Simulation summary

Formula, Space group, Method, Remark, Energy relative to the composition-weighted average of Zn₄Se₃Te and Zn₄S₃Te in their Amm2 forms [meV atom⁻¹]
Zn4Se2STe, Pm, RPBE, doubtful: it includes the strain energy of another functional's geometry, 3.715